Task: estimate the r2SCAN+rVV10 on rescaled r2SCAN geometries result for interstitial B in ScAl in Pm-3m (under 1 bar each of B2H6 and H2, if no compound forms) (remark: not checked against measurements).
Answer: log10 of the equilibrium concentration of dissolved B in atoms per host atom at 100 °C -5.9

Task: estimate the r2SCAN+rVV10 on rescaled r2SCAN geometries result for the B–vacancy complex in hexagonal zirconium in P6$_{3}$/mmc (vacancies in thermal equilibrium, B$_{2}$H$_{6}$ and H$_{2}$ partial pressures of 1 bar each, neglecting compound formation) (remark: not checked against measurements; a site further from the vacancy may bind it more).
Answer: log10 of the equilibrium concentration of dissolved B in atoms per host atom at 100 °C -16.3 and log10 of the equilibrium concentration of dissolved B in atoms per host atom at 400 °C -6.3

Task: estimate the r2SCAN+rVV10 on rescaled r2SCAN geometries result for interstitial B in Ta in P42/mnm (under 1 bar each of B2H6 and H2, if no compound forms) (remark: the same calculation in r2SCAN missed its lab check on heats of solution; beyond the dilute limit, so only a formal value).
Answer: log10 of the equilibrium concentration of dissolved B in atoms per host atom at 100 °C 12.6, log10 of the equilibrium concentration of dissolved B in atoms per host atom at 400 °C 9.1 and log10 of the equilibrium concentration of dissolved B in atoms per host atom at 800 °C 7.5

Task: estimate the r2SCAN+rVV10 on rescaled r2SCAN geometries result for interstitial B in ZrSi2 in Cmcm (B takes a site of Si and pushes that atom out, under 1 bar each of B2H6 and H2, if no compound forms) (remark: not checked against measurements).
Answer: log10 of the equilibrium concentration of dissolved B in atoms per host atom at 100 °C -25.5, log10 of the equilibrium concentration of dissolved B in atoms per host atom at 400 °C -11.9 and log10 of the equilibrium concentration of dissolved B in atoms per host atom at 800 °C -5.5